First-principles data

Within DFT (PBEsol), CaLaSe2 in R-3m is found to have an incompressibility of 63 GPa.
Within DFT (PBEsol), In2Al4N3P3 in Cm is found to have an incompressibility of 113 GPa.
copper(I) hexafluorophosphate in Fm-3m was studied in PET-MAD-S 1.6 (machine-learned potential), where its incompressibility equals 39 GPa.
Within DFT (PBEsol), ordered Ta0.5Nb0.5Pd2 in Pmmm is found to have an incompressibility of 227 GPa.
Within DFT (PBEsol), Rb2AgIrCl6 in P-3m1 is found to have an incompressibility of 13 GPa.
IBrCl2 in P-1 was studied in rVV10, where its incompressibility equals 14 GPa.
NiZnGa in Pmmm was studied in SevenNet-0 (machine-learned potential), where its incompressibility equals 111 GPa.
HfTi2Cu2NiAl3 in Amm2 was studied in DFT (PBEsol), where its incompressibility equals 143 GPa.
Ba2PtCu in Amm2 was studied in r2SCAN meta-GGA, where its incompressibility equals 30 GPa.
Within HSE06 hybrid DFT, Ru4Ni3PdP4 in P-43m is found to have an incompressibility of 248 GPa.
Within r2SCAN meta-GGA, SrEuIr4Ge4 in Cmmm is found to have an incompressibility of 115 GPa.
Cu2CdHfSe2Te2 in Fmm2 was studied in MACE-MPA-0 (machine-learned potential), where its incompressibility equals 42 GPa.
K5AgO2Po in P4/mmm was studied in DFT (PBEsol), where its incompressibility equals 23 GPa.
YRhCuZn in F-43m was studied in DFT (PBEsol), where its incompressibility equals 117 GPa.
W4Cu3 in P6/mmm was studied in DFT (PBEsol), where its incompressibility equals 270 GPa.
Within HSE06 hybrid DFT, NiCuZnAl in F-43m is found to have an incompressibility of 139 GPa.
Within DFT (PBEsol), Ba2Cu3O5 in Cmmm is found to have an incompressibility of 105 GPa.
Within MACE-MPA-0 (machine-learned potential), CaYB2O6 in R-3 is found to have an incompressibility of 88 GPa.
Cs2KAlH6 in Fm-3m was studied in r2SCAN meta-GGA, where its incompressibility equals 23 GPa.
Rb2Au6Se3S in Cm was studied in PET-MAD-S 1.6 (machine-learned potential), where its incompressibility equals 15 GPa.
Within DFT (PBEsol), TiRh2Al3 in P4/mmm is found to have an incompressibility of 166 GPa.
Within MACE-MPA-0 (machine-learned potential), SrYZn in P4/nmm is found to have an incompressibility of 27 GPa.
Ra4S3O in C2/m was studied in DFT (PBEsol), where its incompressibility equals 43 GPa.
ordered GaAs0.5Sb0.5 in R-3m was studied in DFT (PBEsol), where its incompressibility equals 72 GPa.
KCaScF6 in P-6 was studied in DFT (PBEsol), where its incompressibility equals 86 GPa.
Within PET-OMat-S (machine-learned potential), FePt2In in P4/mmm (remark: not the ground state) is found to have an incompressibility of 164 GPa.
Cr5Pt in Cmmm was studied in r2SCAN meta-GGA (remark: doubtful), where its incompressibility equals 129 GPa.
Within DFT (PBEsol), Na4GaCl5 in C2/m is found to have an incompressibility of 26 GPa.
Within PET-OMat-S (machine-learned potential), AgCu3Pt2 in P3m1 is found to have an incompressibility of 163 GPa.
ZrTi2VGe2 in P4mm was studied in DFT (PBEsol), where its incompressibility equals 143 GPa.
ScRhNiLi in F-43m was studied in DFT (PBEsol), where its incompressibility equals 115 GPa.
Within DFT (PBEsol), Hf3CO2 in I4/mmm (remark: doubtful: two programs disagree under PBEsol) is found to have an incompressibility of 185 GPa.